(010)-oriented BaCuSbSe$_3$ surface [P2$_1$/m], 8.2 Å film
functional: TASK
calculated bandgap energy: 1.7 eV

PdAu$_4$In intermetallic [C2/m], (100) surface plane, 13.0 Å film
functional: r²SCAN+SOC
D(E) averaged from about 0.2 eV below to about 0.2 eV above E$_F$: 0.350 states/eV per atom

MoIr$_3$ intermetallic [P6$_3$/mmc], Ti dopant on an Ir site ($\mathrm{Ti_{Ir}}$), 1 in 18
functional: DFT-r2SCAN
substitutional energy: -0.8 eV

ordered GeS$_{0.2}$Se$_{0.6}$Te$_{0.2}$ [R3m], Ga dopant on a Ge site ($\mathrm{Ga_{Ge}}$) (next to 3 S), 1 in 20
functional: BEEF-vdW
remark: doubtful: it includes the strain energy of another functional's geometry
substitutional energy: -0.1 eV

UCuGe [P-6m2], (11-20) surface, 4.1 Å film
functional: LDA+SOC
D(E) averaged from about 0.2 eV below to about 0.2 eV above E$_F$: 2.723 states/eV per atom

AgGa$_3$Al intermetallic [P6$_3$mc], neutral missing Ga atom ($\mathrm{v_{Ga}}$) (next to 3 Al and 9 Ga), 40-atom cell, from the pure elements
functional: TM
remark: doubtful: it includes the strain energy of another functional's geometry
E$_{form}$: 0.8 eV

ScIrSn intermetallic [P$\bar{6}$2m], (10$\bar{1}$0) surface plane, 13.0 Å film
functional: DFT-r2SCAN
E$_{vac}$ − E$_F$: 4.1 eV

SnGe$_4$Si [P1], In dopant on a Sn site ($\mathrm{In_{Sn}}$) (next to 2 Ge and 2 Si), 1 in 4
functional: DFT-PBEsol
substitutional energy: 0.5 eV

Pt2Al3, (11-20) film, about 8 Å thick
functional: DFT-r2SCAN
remark: doubtful: the k-mesh, or the interpolation on it, may be too coarse
E$_{vac}$ − E$_F$: 4.9 eV

Ga$_6$P$_5$Sb [Cm]
functional: mBEEF
remark: doubtful: it includes the strain energy of another functional's geometry
formation energy: -0.2 eV/atom

Br$_4$I$_3$Cl [Imm2]
functional: r²SCAN+D3(BJ)
cell volume per atom: 35 Å³ per atom

Zr$_2$Ag$_4$Zn$_3$ intermetallic [Fmmm], (001) surface plane, 6.7 Å film
functional: DFT-r2SCAN
mean distance to the closest neighbouring atom: 2.720 Å
film thickness measured between the outermost atomic centers: 4.649 Å
minimum atomic pair distance r$_{min}$: 2.506 Å